Simulation summary

compound  case  method  remark  result
molecule of H$_2$ occupying an interstice in an amorphous oxide of In and Ga in the atomic ratio 3:1  mean over sites beside voids  HSE06 + transition-state theory with r2SCAN prefactors  a learned potential made the glass; not checked against measurements  log10 of the lowest-barrier hop's rate per second (charge 0, H2 moves to another place, at 100 °C) 2.1; log10 of the lowest-barrier hop's rate per second (charge 0, H2 moves to another place, at 250 °C) 5.1; log10 of the lowest-barrier hop's rate per second (charge 0, H2 moves to another place, at 400 °C) 6.7
hydrogen interstitial defect in a-Ga-Zn-O, Ga/Zn = 5/1  mean over sites  r2SCAN + transition-state theory  a learned potential made the glass; not checked against measurements  log10 of the lowest-barrier hop's rate per second (charge -1, H moves among the metals, at 100 °C) 2.3; log10 of the lowest-barrier hop's rate per second (charge -1, H moves among the metals, at 250 °C) 5.4; log10 of the lowest-barrier hop's rate per second (charge -1, H moves among the metals, at 400 °C) 7.1
one hydrogen atom at an oxygen vacancy site in amorphous InGaZnO$_4$ with a low density of 5.53 g/cm³  mean over sites  r2SCAN + transition-state theory  a learned potential made the glass; not checked against measurements  log10 of the lowest-barrier hop's rate per second (charge +1, from H on metal to a hydroxyl, at 100 °C) 0.1; log10 of the lowest-barrier hop's rate per second (charge +1, from H on metal to a hydroxyl, at 250 °C) 3.8; log10 of the lowest-barrier hop's rate per second (charge +1, from H on metal to a hydroxyl, at 400 °C) 5.9
V_OH defect (one H inside an O vacancy) in a-In-Ga-Zn-O with In:Ga:Zn = 3:2:1  mean over sites  DD-PBE0 + transition-state theory with r2SCAN prefactors  a learned potential made the glass; not checked against measurements; in r2SCAN it would probably ionise first at some sites  log10 of the lowest-barrier hop's rate per second (charge +1, H moves among the metals, at 100 °C) -8.3; log10 of the lowest-barrier hop's rate per second (charge +1, H moves among the metals, at 250 °C) -2.1; log10 of the lowest-barrier hop's rate per second (charge +1, H moves among the metals, at 400 °C) 0.9
V_O in a-In-Ga-Zn-O (In:Ga:Zn = 5:1:3)  mean over sites  DD-PBE0 + transition-state theory with r2SCAN prefactors  a learned potential made the glass; not checked against measurements; in r2SCAN it would probably ionise first at most sites; a larger cell would probably lower r2SCAN's barrier at most sites  log10 of the lowest-barrier hop's rate per second (charge 0, the vacancy moves, at 100 °C) -10.4; log10 of the lowest-barrier hop's rate per second (charge 0, the vacancy moves, at 250 °C) -3.5; log10 of the lowest-barrier hop's rate per second (charge 0, the vacancy moves, at 400 °C) 0.4
molecular H$_2$ trapped interstitially in an amorphous In/Ga/Zn oxide, In:Ga:Zn = 1:3:2  mean over sites beside voids  DD-PBE0 + transition-state theory with r2SCAN prefactors  a learned potential made the glass; not checked against measurements  log10 of the lowest-barrier hop's rate per second (charge 0, H2 moves to another place, at 100 °C) -0.8; log10 of the lowest-barrier hop's rate per second (charge 0, H2 moves to another place, at 250 °C) 3.0; log10 of the lowest-barrier hop's rate per second (charge 0, H2 moves to another place, at 400 °C) 5.0